First-principles data

r2SCANh predicts that Cu6Cd6Al5GeS18 (space group Pm) has a calculated bandgap energy of 0.8 eV.
r²SCAN predicts that ScPt5Ga2 (space group P4/mmm) has a density of 15.79 g/cc, a ΔE vs. competing phases of 55 meV per atom, a cohesive energy of the solid of 5.62 eV/atom and an electronic DOS g(E_F) of 0.48 per eV per atom.
r²SCAN gives the (110) surface of zinc-blende AlP (space group F-43m) a VBM depth below vacuum of 6.0 eV.
HSE gives Ag₃VS₄ (space group P-43m) a calculated direct band gap of 1.20 eV and a calculated band gap including spin-orbit coupling of 0.61 eV.
r2SCAN+rVV10 gives Rb₄CaY₂HfO₈ (space group Cmce) a bulk modulus B_0 of 91 GPa.
r2SCAN+D4 predicts that W6PoSe5S6 (space group C2/m) has a magnetic moment of 0.0 μB/atom.
HSE predicts that HgSb2F12 (space group R-3) has a calculated direct band gap of 5.29 eV and a calculated band gap including spin-orbit coupling of 5.08 eV.
HSE predicts that LiNiAlBr₆ (space group P312) has a calculated direct band gap of 3.71 eV and a calculated band gap including spin-orbit coupling of 3.51 eV.
r2SCANh gives TlBi₇Ga₁₅IrO₃₆ (space group P1) a volume of 13 Å3/atom.
r2SCAN+U gives Li₂Ni₃FeSc₂O₈ (space group C2) (remark: the magnetic order is undecided) a magnetic moment of 0.1 μB/atom.
HSE06, as a correction to r2SCAN gives the (201) surface of YHfTaO6 (space group P212121) (against: GaAs) (remark: about 0.8 eV more on a face of like energy) a HSE06 depth of the valence band maximum below the vacuum level of 7.42 eV and a HSE06 electron affinity of 1.58 eV.
r2SCAN+rVV10 gives the (012) surface of CsNa2As (space group Pmmn) a surface energy per unit area of 0.4 J m⁻².